First-principles data

| Crystal | Space group | Case | Functional | Remark | Result |
|---|---|---|---|---|---|
| LiAg6Al | P4/mmm | - | PBEsol | doubtful | average DOS within approximately ±0.2 eV of the Fermi level 0.239 states/eV per atom |
| MnHg3S2Te2 | R-3m | - | PBEsol | - | formation energy -0.1 eV/atom |
| CrHf2NbN4 | C2/m | - | MACE-MPA-0 (machine-learned potential) | - | bulk modulus B0 211 GPa |
| Cs4AuH3 | Fmmm | Fmm2 ordered phase | HSE06 | - | ρ 3.975 g/cm3; mean nearest-neighbour (NN) spacing 3.274 angstrom; a-axis lattice constant 9.610 angstrom; unit-cell edge length b 13.41 angstrom; cell length c 18.97 angstrom |